Simulation summary

## yttrium thiophosphate (space group I-4)
r2SCAN meta-GGA results
remark: without LO-TO splitting
top optical phonon: 550 cm-1